crystal; space group; case; theory; remark; result
Ir; Fm-3m; free-standing 3.95 nm thick (110) film, 29 atomic layers, 300 K, current along [001]; PBEsol + non-self-consistent spin-orbit coupling on rescaled r²SCAN geometries; "not checked against measurements; a lower magnetic state may have been missed"; "ballistic conductance per unit width 53.9 G₀/nm; Sharvin conductance per unit area 1.06 ×10¹⁵ S/m²; ballistic G/A as a fraction of the bulk value 0.546; conductivity normalised by its bulk value at the same constant τ 0.317"
TaAs (tantalum monoarsenide); I41md; suspended (001)-oriented film, 0.59 nm in thickness,, non-symmetric slab, 4 layers of atoms, tantalum-terminated upper face decorated with ordered oxygen adatoms (8.4 nm⁻²), at 300 K, current parallel to the less resistive <100> axis in the film plane; PBEsol on rescaled r²SCAN geometries; not checked against measurements; "ballistic Landauer conductance per unit width at μ − E_F = -0.2 eV 3.95 G₀/nm; ballistic Landauer conductance per unit width at μ − E_F = -0.1 eV 4.15 G₀/nm; ballistic Landauer conductance per unit width at μ − E_F = +0.1 eV 4.39 G₀/nm; ballistic Landauer conductance per unit width at μ − E_F = +0.2 eV 4.35 G₀/nm"
Al3Hf; I4/mmm; free-standing 1.41 nm thick (112) film, D022 structure, 6 atomic layers, 300 K, current along [1-10]; r2SCAN; not checked against measurements; "ballistic Landauer conductance per unit width at μ − E_F = -0.2 eV 5.61 G₀/nm; ballistic Landauer conductance per unit width at μ − E_F = -0.1 eV 5.99 G₀/nm; ballistic Landauer conductance per unit width at μ − E_F = +0.1 eV 6.52 G₀/nm; ballistic Landauer conductance per unit width at μ − E_F = +0.2 eV 5.92 G₀/nm"
Ta2Si (ditantalum silicide); I4/mcm; suspended (101)-oriented film, 0.39 nm in thickness,, slab of 6 atomic planes cleaved to leave Ta 0.34 Å above the underlying Si plane on each face, conduction along [010] at 300 K; r2SCAN; not checked against measurements; "ballistic Landauer conductance per unit width at μ − E_F = -0.2 eV 4.45 G₀/nm; ballistic Landauer conductance per unit width at μ − E_F = -0.1 eV 3.73 G₀/nm; ballistic Landauer conductance per unit width at μ − E_F = +0.1 eV 3.10 G₀/nm; ballistic Landauer conductance per unit width at μ − E_F = +0.2 eV 2.54 G₀/nm"
TiSi2 (titanium disilicide); Cmcm; suspended (010)-oriented film, 2.25 nm in thickness,, slab of 16 atomic planes cleaved to leave Si 1.99 Å above the underlying Ti plane on each face, conduction along [001] at 300 K; RPBE on rescaled r²SCAN geometries; not checked against measurements; "ballistic Landauer conductance per unit width at μ − E_F = -0.2 eV 14.2 G₀/nm; ballistic Landauer conductance per unit width at μ − E_F = -0.1 eV 13.7 G₀/nm; ballistic Landauer conductance per unit width at μ − E_F = +0.1 eV 13.1 G₀/nm; ballistic Landauer conductance per unit width at μ − E_F = +0.2 eV 12.8 G₀/nm"
NbAs (niobium monoarsenide); I41md; suspended (112)-oriented film, 1.13 nm in thickness,, 10 atomic planes, asymmetric terminations, Nb-terminated upper surface with an ordered array of 3.2 F adatoms per nm², 300 K, current parallel to [1-10]; RPBE on rescaled r²SCAN geometries; "not checked against measurements; functionals differ widely on its moments"; "ballistic Landauer conductance per unit width at μ − E_F = -0.2 eV 1.90 G₀/nm; ballistic Landauer conductance per unit width at μ − E_F = -0.1 eV 2.09 G₀/nm; ballistic Landauer conductance per unit width at μ − E_F = +0.1 eV 2.69 G₀/nm; ballistic Landauer conductance per unit width at μ − E_F = +0.2 eV 2.99 G₀/nm"
MoP (molybdenum monophosphide); P-6m2; suspended (10-10)-oriented film, 0.84 nm in thickness,, 6 atomic planes, asymmetric terminations, P-terminated upper surface with an ordered array of 9.7 O adatoms per nm², 300 K, current parallel to [0001]; PBEsol on rescaled r²SCAN geometries; not checked against measurements; "ballistic Landauer conductance per unit width at μ − E_F = -0.2 eV 8.43 G₀/nm; ballistic Landauer conductance per unit width at μ − E_F = -0.1 eV 6.41 G₀/nm; ballistic Landauer conductance per unit width at μ − E_F = +0.1 eV 4.25 G₀/nm; ballistic Landauer conductance per unit width at μ − E_F = +0.2 eV 4.20 G₀/nm"
Al3Pd2; P-3m1; suspended (11-20)-oriented film, 0.21 nm in thickness,, 1 atom thick, at 300 K, current in the [1-100] direction; PBEsol + non-self-consistent spin-orbit coupling on rescaled r²SCAN geometries; not checked against measurements; "ballistic conductance per unit width 2.76 G₀/nm; Sharvin conductance per unit area 1.02 ×10¹⁵ S/m²; ballistic G/A as a fraction of the bulk value 1.80; conductivity normalised by its bulk value at the same constant τ 1.33"
MoSi2 (moly disilicide); I4/mmm; suspended (110)-oriented film, 2.27 nm in thickness,, 10 atomic layers thick, [1-10] transport direction, T = 300 K; PBEsol + non-self-consistent spin-orbit coupling on rescaled r²SCAN geometries; not checked against measurements; "ballistic conductance per unit width 8.28 G₀/nm; Sharvin conductance per unit area 0.284 ×10¹⁵ S/m²; ballistic G/A as a fraction of the bulk value 2.35; conductivity normalised by its bulk value at the same constant τ 1.38"
TaC (tantalum(IV) carbide); Fm-3m; suspended (100)-oriented film, 2.9 nm in thickness,, 13 atomic layers thick, [011] transport direction, T = 300 K; PBEsol on rescaled r²SCAN geometries; not checked against measurements; "ballistic conductance per unit width 38.3 G₀/nm; Sharvin conductance per unit area 1.03 ×10¹⁵ S/m²; ballistic G/A as a fraction of the bulk value 0.948; conductivity normalised by its bulk value at the same constant τ 0.874"
Al3Zr; I4/mmm; free-standing 2.8 nm thick (001) film, D023 structure, 19 atomic layers, both faces Al-terminated and cut 2.14 Å above the next Al/Zr layer, 300 K, current along [110]; r2SCAN; not checked against measurements; "ballistic Landauer conductance per unit width at μ − E_F = -0.2 eV 14.5 G₀/nm; ballistic Landauer conductance per unit width at μ − E_F = -0.1 eV 15.3 G₀/nm; ballistic Landauer conductance per unit width at μ − E_F = +0.1 eV 16.8 G₀/nm; ballistic Landauer conductance per unit width at μ − E_F = +0.2 eV 17.5 G₀/nm"
Ru2Al3; I4/mmm; free-standing 1.43 nm thick (001) film, 10 atomic layers, both faces Al-terminated and cut 1.26 Å above the next Ru layer, 300 K, current along [110]; RPBE on rescaled r²SCAN geometries; not checked against measurements; "ballistic Landauer conductance per unit width at μ − E_F = -0.2 eV 10.2 G₀/nm; ballistic Landauer conductance per unit width at μ − E_F = -0.1 eV 9.41 G₀/nm; ballistic Landauer conductance per unit width at μ − E_F = +0.1 eV 8.26 G₀/nm; ballistic Landauer conductance per unit width at μ − E_F = +0.2 eV 7.67 G₀/nm"
Pt (platinum); Fm-3m; suspended (111)-oriented film, 1.13 nm in thickness,, thickness: 5 atomic layers, top-side adsorbate: ordered H at 7.5 atoms/nm², temperature: 300 K, transport direction: [10-1]; r²SCAN on rescaled PBEsol geometries; not checked against measurements; "ballistic Landauer conductance per unit width at μ − E_F = -0.2 eV 23.8 G₀/nm; ballistic Landauer conductance per unit width at μ − E_F = -0.1 eV 25.3 G₀/nm; ballistic Landauer conductance per unit width at μ − E_F = +0.1 eV 19.4 G₀/nm; ballistic Landauer conductance per unit width at μ − E_F = +0.2 eV 16.9 G₀/nm"